| crystal | symmetry | theory | result |
|---|---|---|---|
| rhombohedral Ru4Al3Si | R-3m, rhombohedral | DFT-r2SCAN | K0 238 GPa |
| hexagonal Hf2TaZn6 | P6/mmm, hexagonal | DFT-r2SCAN | ħω_p (intraband, unscreened) 3.79 eV; minimum principal-axis bare plasma energy ħω_p,min 3.24 eV; lowest plasmon frequency 16.45 eV; fraction of incident sunlight absorbed by an opaque specimen 48 %; visible transmittance T_vis at a film thickness of 10 nm 28 %; energy width ΔE of the hyperbolic window 0.00 eV |
| orthorhombic Sr2IrGe | Amm2, orthorhombic | DFT-r2SCAN | ΔHf -0.54 eV atom⁻¹ |
| trigonal AgNpTiO6 | P-31c, trigonal | DFT-r2SCAN | ab-plane hole mass 2.0 m₀; mh* (∥ c) 9.9 m₀ |
| monoclinic AuSb2As | Cm, monoclinic | DFT-r2SCAN | R at λ = 450 nm 77 %; R at λ = 550 nm 76 %; R at λ = 633 nm 72 %; R at λ = 650 nm 72 % |
| cubic Rb4Pa3UO12 | Im-3m, cubic | DFT-r2SCAN | U-site μ_spin magnitude (incl. SOC) 0.85 μ_B; spin contribution to the total magnetic moment with SOC 0.94 μB per formula unit |
| hexagonal WMo3Te2Se6 | P-6m2, hexagonal | r2SCAN+rVV10 | band gap pressure coefficient 20.0 meV/GPa; calculated bandgap volume deformation potential αV -0.76 eV; calculated volume deformation potential of the minimum direct band gap -2.02 eV; B 37.9 GPa |
| tetragonal Zr4Ru5Sn | P4/mmm, tetragonal | DFT-r2SCAN | ΔHf -0.62 eV atom⁻¹ |